| Formula | Space group | System | Functional | Result |
|---|---|---|---|---|
| LiNbO3-type zinc tin trioxide | - | - | a learned potential, on slabs that it relaxed and DFT didn't | area-weighted surface energy of the Wulff shape (MLIP-relaxed slabs, no DFT relaxation) 1.80 J/m²; relative area of the predominant {hkl} family on the equilibrium crystal shape (ECS), from MLIP-optimized slabs without DFT reoptimization 41 %; flatness of the Wulff construction from slabs optimized with a machine-learned interatomic potential and not with DFT 1; elongation of the Wulff polyhedron based on surface slabs relaxed by a machine-learned force field instead of DFT 1; Wulff shape sphericity (MLIP-relaxed slabs, no DFT relaxation) 0.955 |
| HfGeO4 (hafnium germanate) | #141 | face: (2 1 3) | a learned potential, on slabs that it relaxed and DFT didn't | area-weighted surface energy of the Wulff shape (MLIP-relaxed slabs, no DFT relaxation) 1.43 J/m²; relative area of the predominant {hkl} family on the equilibrium crystal shape (ECS), from MLIP-optimized slabs without DFT reoptimization 52 %; flatness of the Wulff construction from slabs optimized with a machine-learned interatomic potential and not with DFT 1; elongation of the Wulff polyhedron based on surface slabs relaxed by a machine-learned force field instead of DFT 1.46; Wulff shape sphericity (MLIP-relaxed slabs, no DFT relaxation) 0.89; A({213})/A_total in the Wulff construction (slabs relaxed by MLIP only, not DFT) 0.00 % |
| Y4SnN3 | #194 | - | a learned potential, on slabs that it relaxed and DFT didn't | area-weighted surface energy of the Wulff shape (MLIP-relaxed slabs, no DFT relaxation) 1.689 J/m²; relative area of the predominant {hkl} family on the equilibrium crystal shape (ECS), from MLIP-optimized slabs without DFT reoptimization 52 %; flatness of the Wulff construction from slabs optimized with a machine-learned interatomic potential and not with DFT 1; elongation of the Wulff polyhedron based on surface slabs relaxed by a machine-learned force field instead of DFT 1.15; Wulff shape sphericity (MLIP-relaxed slabs, no DFT relaxation) 0.96 |
| Zr4SiC2 | #63 | - | a learned potential, on slabs that it relaxed and DFT didn't | area-weighted surface energy of the Wulff shape (MLIP-relaxed slabs, no DFT relaxation) 2.265 J/m²; relative area of the predominant {hkl} family on the equilibrium crystal shape (ECS), from MLIP-optimized slabs without DFT reoptimization 44 %; flatness of the Wulff construction from slabs optimized with a machine-learned interatomic potential and not with DFT 1.02; elongation of the Wulff polyhedron based on surface slabs relaxed by a machine-learned force field instead of DFT 1.05; Wulff shape sphericity (MLIP-relaxed slabs, no DFT relaxation) 0.92 |
| Mg2TaN3 | #36 | - | a learned potential, on slabs that it relaxed and DFT didn't | area-weighted surface energy of the Wulff shape (MLIP-relaxed slabs, no DFT relaxation) 1.882 J/m²; relative area of the predominant {hkl} family on the equilibrium crystal shape (ECS), from MLIP-optimized slabs without DFT reoptimization 36 %; flatness of the Wulff construction from slabs optimized with a machine-learned interatomic potential and not with DFT 1.31; elongation of the Wulff polyhedron based on surface slabs relaxed by a machine-learned force field instead of DFT 1.06; Wulff shape sphericity (MLIP-relaxed slabs, no DFT relaxation) 0.91 |
| NiIrO4 | #65 | face: (3 1 1) | a learned potential, on slabs that it relaxed and DFT didn't | area-weighted surface energy of the Wulff shape (MLIP-relaxed slabs, no DFT relaxation) 1.33 J/m²; relative area of the predominant {hkl} family on the equilibrium crystal shape (ECS), from MLIP-optimized slabs without DFT reoptimization 40 %; flatness of the Wulff construction from slabs optimized with a machine-learned interatomic potential and not with DFT 1.5; elongation of the Wulff polyhedron based on surface slabs relaxed by a machine-learned force field instead of DFT 1.1; Wulff shape sphericity (MLIP-relaxed slabs, no DFT relaxation) 0.88; A({311})/A_total in the Wulff construction (slabs relaxed by MLIP only, not DFT) 23 % |
| Na2AgF4 | #14 | - | a learned potential, on slabs that it relaxed and DFT didn't | area-weighted surface energy of the Wulff shape (MLIP-relaxed slabs, no DFT relaxation) 0.36 J/m²; relative area of the predominant {hkl} family on the equilibrium crystal shape (ECS), from MLIP-optimized slabs without DFT reoptimization 39 %; flatness of the Wulff construction from slabs optimized with a machine-learned interatomic potential and not with DFT 1.34; elongation of the Wulff polyhedron based on surface slabs relaxed by a machine-learned force field instead of DFT 1.43; Wulff shape sphericity (MLIP-relaxed slabs, no DFT relaxation) 0.815 |
| TlCu2O2 | #74 | - | a learned potential, on slabs that it relaxed and DFT didn't | area-weighted surface energy of the Wulff shape (MLIP-relaxed slabs, no DFT relaxation) 0.754 J/m²; relative area of the predominant {hkl} family on the equilibrium crystal shape (ECS), from MLIP-optimized slabs without DFT reoptimization 27 %; flatness of the Wulff construction from slabs optimized with a machine-learned interatomic potential and not with DFT 1.02; elongation of the Wulff polyhedron based on surface slabs relaxed by a machine-learned force field instead of DFT 1.05; Wulff shape sphericity (MLIP-relaxed slabs, no DFT relaxation) 0.94 |
| Ta5Ga3 | #140 | face: (0 0 1) | a learned potential, on slabs that it relaxed and DFT didn't | area-weighted surface energy of the Wulff shape (MLIP-relaxed slabs, no DFT relaxation) 2.69 J/m²; relative area of the predominant {hkl} family on the equilibrium crystal shape (ECS), from MLIP-optimized slabs without DFT reoptimization 33 %; flatness of the Wulff construction from slabs optimized with a machine-learned interatomic potential and not with DFT 1.07; elongation of the Wulff polyhedron based on surface slabs relaxed by a machine-learned force field instead of DFT 1; Wulff shape sphericity (MLIP-relaxed slabs, no DFT relaxation) 0.98; A({001})/A_total in the Wulff construction (slabs relaxed by MLIP only, not DFT) 2 % |
| Gd3GaO6 | #36 | - | a learned potential, on slabs that it relaxed and DFT didn't | area-weighted surface energy of the Wulff shape (MLIP-relaxed slabs, no DFT relaxation) 1.34 J/m²; relative area of the predominant {hkl} family on the equilibrium crystal shape (ECS), from MLIP-optimized slabs without DFT reoptimization 44 %; flatness of the Wulff construction from slabs optimized with a machine-learned interatomic potential and not with DFT 1.15; elongation of the Wulff polyhedron based on surface slabs relaxed by a machine-learned force field instead of DFT 1.19; Wulff shape sphericity (MLIP-relaxed slabs, no DFT relaxation) 0.916 |
| BaNdInO4 | #14 | - | a learned potential, on slabs that it relaxed and DFT didn't | area-weighted surface energy of the Wulff shape (MLIP-relaxed slabs, no DFT relaxation) 1.18 J/m²; relative area of the predominant {hkl} family on the equilibrium crystal shape (ECS), from MLIP-optimized slabs without DFT reoptimization 21 %; flatness of the Wulff construction from slabs optimized with a machine-learned interatomic potential and not with DFT 1.02; elongation of the Wulff polyhedron based on surface slabs relaxed by a machine-learned force field instead of DFT 1.007; Wulff shape sphericity (MLIP-relaxed slabs, no DFT relaxation) 0.95 |
| scheelite-type CaZnF4 | - | - | a learned potential, on slabs that it relaxed and DFT didn't | area-weighted surface energy of the Wulff shape (MLIP-relaxed slabs, no DFT relaxation) 0.69 J/m²; relative area of the predominant {hkl} family on the equilibrium crystal shape (ECS), from MLIP-optimized slabs without DFT reoptimization 30 %; flatness of the Wulff construction from slabs optimized with a machine-learned interatomic potential and not with DFT 1.12; elongation of the Wulff polyhedron based on surface slabs relaxed by a machine-learned force field instead of DFT 1; Wulff shape sphericity (MLIP-relaxed slabs, no DFT relaxation) 0.955 |
| Ag2CdGeTe3Se | #8 | - | a learned potential, on slabs that it relaxed and DFT didn't | area-weighted surface energy of the Wulff shape (MLIP-relaxed slabs, no DFT relaxation) 0.42 J/m²; relative area of the predominant {hkl} family on the equilibrium crystal shape (ECS), from MLIP-optimized slabs without DFT reoptimization 22 %; flatness of the Wulff construction from slabs optimized with a machine-learned interatomic potential and not with DFT 1.241; elongation of the Wulff polyhedron based on surface slabs relaxed by a machine-learned force field instead of DFT 1.05; Wulff shape sphericity (MLIP-relaxed slabs, no DFT relaxation) 0.95 |
| Hf3SnO8 | P1 | - | a learned potential, on slabs that it relaxed and DFT didn't | area-weighted surface energy of the Wulff shape (MLIP-relaxed slabs, no DFT relaxation) 1.72 J/m²; relative area of the predominant {hkl} family on the equilibrium crystal shape (ECS), from MLIP-optimized slabs without DFT reoptimization 21 %; flatness of the Wulff construction from slabs optimized with a machine-learned interatomic potential and not with DFT 1.12; elongation of the Wulff polyhedron based on surface slabs relaxed by a machine-learned force field instead of DFT 1.07; Wulff shape sphericity (MLIP-relaxed slabs, no DFT relaxation) 0.91 |
| Mg2MnGa3 | Cmcm | - | a learned potential, on slabs that it relaxed and DFT didn't | area-weighted surface energy of the Wulff shape (MLIP-relaxed slabs, no DFT relaxation) 1.07 J/m²; relative area of the predominant {hkl} family on the equilibrium crystal shape (ECS), from MLIP-optimized slabs without DFT reoptimization 23 %; flatness of the Wulff construction from slabs optimized with a machine-learned interatomic potential and not with DFT 1.1; elongation of the Wulff polyhedron based on surface slabs relaxed by a machine-learned force field instead of DFT 1.164; Wulff shape sphericity (MLIP-relaxed slabs, no DFT relaxation) 0.96 |
| C49 zirconium disilicide | - | face: (0 1 0) | a learned potential, on slabs that it relaxed and DFT didn't | area-weighted surface energy of the Wulff shape (MLIP-relaxed slabs, no DFT relaxation) 1.90 J/m²; relative area of the predominant {hkl} family on the equilibrium crystal shape (ECS), from MLIP-optimized slabs without DFT reoptimization 17 %; flatness of the Wulff construction from slabs optimized with a machine-learned interatomic potential and not with DFT 1.11; elongation of the Wulff polyhedron based on surface slabs relaxed by a machine-learned force field instead of DFT 1.03; Wulff shape sphericity (MLIP-relaxed slabs, no DFT relaxation) 0.97; A({010})/A_total in the Wulff construction (slabs relaxed by MLIP only, not DFT) 5 % |
| In4SbTe3 | #139 | - | a learned potential, on slabs that it relaxed and DFT didn't | area-weighted surface energy of the Wulff shape (MLIP-relaxed slabs, no DFT relaxation) 0.433 J/m²; relative area of the predominant {hkl} family on the equilibrium crystal shape (ECS), from MLIP-optimized slabs without DFT reoptimization 47 %; flatness of the Wulff construction from slabs optimized with a machine-learned interatomic potential and not with DFT 1; elongation of the Wulff polyhedron based on surface slabs relaxed by a machine-learned force field instead of DFT 1.05; Wulff shape sphericity (MLIP-relaxed slabs, no DFT relaxation) 0.89 |
| Zn3Al2Se6 | #146 | - | a learned potential, on slabs that it relaxed and DFT didn't | area-weighted surface energy of the Wulff shape (MLIP-relaxed slabs, no DFT relaxation) 0.68 J/m²; relative area of the predominant {hkl} family on the equilibrium crystal shape (ECS), from MLIP-optimized slabs without DFT reoptimization 24 %; flatness of the Wulff construction from slabs optimized with a machine-learned interatomic potential and not with DFT 1; elongation of the Wulff polyhedron based on surface slabs relaxed by a machine-learned force field instead of DFT 1.18; Wulff shape sphericity (MLIP-relaxed slabs, no DFT relaxation) 0.962 |
| CdMnAl4Se8 | #81 | - | a learned potential, on slabs that it relaxed and DFT didn't | area-weighted surface energy of the Wulff shape (MLIP-relaxed slabs, no DFT relaxation) 0.73 J/m²; relative area of the predominant {hkl} family on the equilibrium crystal shape (ECS), from MLIP-optimized slabs without DFT reoptimization 23 %; flatness of the Wulff construction from slabs optimized with a machine-learned interatomic potential and not with DFT 1; elongation of the Wulff polyhedron based on surface slabs relaxed by a machine-learned force field instead of DFT 1.12; Wulff shape sphericity (MLIP-relaxed slabs, no DFT relaxation) 0.96 |
| AgAl3As2Te2 | P-4m2 | face: (1 1 4) | a learned potential, on slabs that it relaxed and DFT didn't | area-weighted surface energy of the Wulff shape (MLIP-relaxed slabs, no DFT relaxation) 0.63 J/m²; relative area of the predominant {hkl} family on the equilibrium crystal shape (ECS), from MLIP-optimized slabs without DFT reoptimization 50 %; flatness of the Wulff construction from slabs optimized with a machine-learned interatomic potential and not with DFT 1.58; elongation of the Wulff polyhedron based on surface slabs relaxed by a machine-learned force field instead of DFT 1; Wulff shape sphericity (MLIP-relaxed slabs, no DFT relaxation) 0.89; A({114})/A_total in the Wulff construction (slabs relaxed by MLIP only, not DFT) 50 % |
| Ti5Co2Zn4 | #139 | - | a learned potential, on slabs that it relaxed and DFT didn't | area-weighted surface energy of the Wulff shape (MLIP-relaxed slabs, no DFT relaxation) 1.81 J/m²; relative area of the predominant {hkl} family on the equilibrium crystal shape (ECS), from MLIP-optimized slabs without DFT reoptimization 31 %; flatness of the Wulff construction from slabs optimized with a machine-learned interatomic potential and not with DFT 1.426; elongation of the Wulff polyhedron based on surface slabs relaxed by a machine-learned force field instead of DFT 1; Wulff shape sphericity (MLIP-relaxed slabs, no DFT relaxation) 0.91 |
| Gd3InO6 | R-3 | - | a learned potential, on slabs that it relaxed and DFT didn't | area-weighted surface energy of the Wulff shape (MLIP-relaxed slabs, no DFT relaxation) 1.41 J/m²; relative area of the predominant {hkl} family on the equilibrium crystal shape (ECS), from MLIP-optimized slabs without DFT reoptimization 29 %; flatness of the Wulff construction from slabs optimized with a machine-learned interatomic potential and not with DFT 1.04; elongation of the Wulff polyhedron based on surface slabs relaxed by a machine-learned force field instead of DFT 1; Wulff shape sphericity (MLIP-relaxed slabs, no DFT relaxation) 0.945 |
| Hg4CdTeS4 | #119 | face: (1 1 10) | a learned potential, on slabs that it relaxed and DFT didn't | area-weighted surface energy of the Wulff shape (MLIP-relaxed slabs, no DFT relaxation) 0.341 J/m²; relative area of the predominant {hkl} family on the equilibrium crystal shape (ECS), from MLIP-optimized slabs without DFT reoptimization 41 %; flatness of the Wulff construction from slabs optimized with a machine-learned interatomic potential and not with DFT 1.47; elongation of the Wulff polyhedron based on surface slabs relaxed by a machine-learned force field instead of DFT 1; Wulff shape sphericity (MLIP-relaxed slabs, no DFT relaxation) 0.89; {1 1 10} share of the equilibrium crystal shape's surface, from slabs relaxed with a machine-learned potential rather than DFT 41 % |
| SbSi4Te5 | Immm | - | a learned potential, on slabs that it relaxed and DFT didn't | area-weighted surface energy of the Wulff shape (MLIP-relaxed slabs, no DFT relaxation) 0.31 J/m²; relative area of the predominant {hkl} family on the equilibrium crystal shape (ECS), from MLIP-optimized slabs without DFT reoptimization 36 %; flatness of the Wulff construction from slabs optimized with a machine-learned interatomic potential and not with DFT 1.238; elongation of the Wulff polyhedron based on surface slabs relaxed by a machine-learned force field instead of DFT 1.01; Wulff shape sphericity (MLIP-relaxed slabs, no DFT relaxation) 0.95 |